DFT results

Formula & System & Theory & Remark & Reaction threshold energy from thermochemistry at 0 K [eV] \\
\hline
gas-phase dissociative electron attachment e⁻ + Hacac → CH3C(CH)OH⁻ + CH3CO & parent molecule: acetylacetone (enol) & r2SCAN-D4//ωB97X-D3(BJ) & not checked against measurements & 3.64 \\